1. CHCHO(ads) → C2H2(ads) + O(ads) on the Ru(0001) surface: RPBE//rev-vdW-DF2 (remark: not checked against measurements) ΔE of reaction with adsorbates at infinite separation -0.88 eV
2. the reaction Al(N(CH3)2)2(Cp)* → Al(N(CH3)2)(Cp)* + N(CH3)2* on Al-terminated γ-TiAl(110): rev-vdW-DF2 (remark: this method puts whole depositions too far uphill) ΔE of reaction with adsorbates at infinite separation -0.34 eV
3. Mo (110), bare, reaction [S]* + Mo(CO)6 → [S]Mo(CO)5* + CO at a full inhibitor layer of hexanethiol (bound by HexSH → C6H13* + S* + ½ H2; 2.6 per nm²), 1.54 nm² cell: optB88-vdW//r2SCAN+rVV10 (remark: not checked against measurements; the separated products may be too high) ΔE_rxn (separated reactants → separated products) -0.09 eV
4. conversion of surface-bound Me-amd and CH3CH2OH into surface-bound HMe-amd and CH3CH2O on copper (111), HMe-amd: N,N'-dimethylacetamidine, Me-amd: N,N'-dimethylacetamidinate: rev-vdW-DF2 (remark: not checked against measurements) ΔE of reaction with adsorbates at infinite separation -0.12 eV